Bi2Th3O7Te2 in P-3m1
functional: r2SCAN+rVV10
ΔE_f: -2.9 eV atom⁻¹

CsLiCdTe2 in P42/mmc
functional: DFT-r2SCAN
density: 4.87 g/cm^3
E_coh: 2.65 eV atom⁻¹

YOs₃Si₂ in P6/mmm, hexagonal
functional: DFT-r2SCAN
highest magnetic moment on any atom: 0.27 Bohr magnetons
saturation magnetisation μ_0M_s: 0.11 T
absolute value of the spin polarization at E_F: 10 %
energy gain of the FM state over the most stable alternative spin configuration: 4 meV per magnetic atom

Mn3Rh2Ir2 in I4/mmm
functional: DFT-PBE
volume: 14 Å³/atom

EuBi₂O₄Cl in P4/mmm, tetragonal
functional: r2SCAN+rVV10
net magnetic moment μ: 0.0 Bohr magnetons per atom

TlCaBr3 in Pnma
functional: DFT-r2SCAN
volume: 34 Å³/atom

ZrOsIr₄ in P4/mmm, tetragonal, ion: Ir, by: vacancy, directions: 1
functional: a learned potential (on structures that it relaxed and DFT didn't)
vacancy-mediated Ir migration barrier (MLIP): 2.85 eV

K₂Tl₈Se₅ in I422, tetragonal
functional: r2SCAN+rVV10
K_0: 21 GPa

mu-W₆Fe₇
functional: DFT-r2SCAN
volume: 13 Å³/atom

MnTcO₃ in R3c, rhombohedral
functional: r2SCAN+U+rVV10 fit to orders
magnon band width W_mag (fit to spin configurations): 145 meV
Curie-Weiss temperature from energy mapping: -725 K
spin-wave speed c from a spin model fitted to the energies of magnetic orderings: 11.5 km s⁻¹

CaHgO2 in R-3m
functional: an optimally tuned hybrid (PBE-based, with a spin-orbit correction)
computed difference between the minimum direct gap and the fundamental gap with the optimally tuned hybrid functional: 0.45 eV

Ba(OH)₂·H₂O in Pmn2₁, orthorhombic
functional: r2SCAN+rVV10
computed lowest direct bandgap: 5.26 eV

BeIn₂I₆ in P1, triclinic
functional: DFT-PBEsol
net magnetic moment μ: 0.0 Bohr magnetons per atom

BaCrS2 in P4/nmm
functional: r2SCAN+rVV10
ΔE_f: -1.7 eV atom⁻¹

AlVN2 in R-3m
functional: DFT-r2SCAN
volume: 9 Å³/atom

Dy4Ir7Sn6 in Im-3m
functional: DFT-r2SCAN
remark: 4f moments left out
net magnetic moment μ: 0.0 Bohr magnetons per atom

microcline (KAlSi₃O₈)
functional: r2SCAN0
computed band gap: 8.0 eV

Ta₂Ni₃Si Laves phase
functional: DFT-PBE
ΔE_f: -0.5 eV atom⁻¹

Cs₂Co₂Se₂Cl in I4/mmm, tetragonal
functional: r2SCAN+rVV10
remark: the magnetic order is undecided
highest magnetic moment on any atom: 2.23 Bohr magnetons
saturation magnetisation μ_0M_s: 0.32 T
absolute value of the spin polarization at E_F: 71 %
energy gain of the FM state over the most stable alternative spin configuration: 0.0 meV per magnetic atom

Cs2NaBF6 in Fm-3m
functional: DFT-r2SCAN
volume: 15 Å³/atom

rutile-type ruthenium oxide
functional: DFT-PBE
K_0: 256 GPa
measured: bulk modulus = 270 GPa

La₂MnAlO₆ in I4/mmm, tetragonal
functional: DFT-HSE06
computed lowest direct bandgap: 3.01 eV

Cs2TiS3 in Cmcm
functional: r2SCANh
ΔE_f: -1.7 eV atom⁻¹

Fe₄MoO₈ in P6₃mc, hexagonal
functional: r2SCAN+U
net magnetic moment μ: 0.6 Bohr magnetons per atom